Computed values

We ran PBEsol on Na₆PBi [P6̄m2, #187] and found that its lowest zone-center optical phonon frequency (negative if imaginary) is 53.70 cm-1.
We ran optB86b-vdW on HfNb5N6 [P-6m2] (+2.4% uniaxial strain along [11-20], other dimensions held) and found that its density of electronic states g(E) within roughly 0.4 eV on either side of the Fermi level is 0.258 states/eV per atom.